Computed values

r2SCAN+rVV10 gives a surface N atom (bonded to 3 Ti, and to Zn of the adsorbate; level with the adsorbate-free surface's top heavy atom) beside the adsorbed product of the step N-H* + ZnEt2 → N-ZnEt* + C2H6 on (111) surface of TiN with a full NH overlayer where the next nitrogen layer would lie (coverage 1.08 per nm²) (remark: an idealized termination; the product may have lower forms) a distance from N to its nearest bonded Ti neighbour of 1.91 Å, a largest bonded N–Ti distance of 2.01 Å and a substrate–adsorbate bond distance d(N–Zn) of 1.93 Å.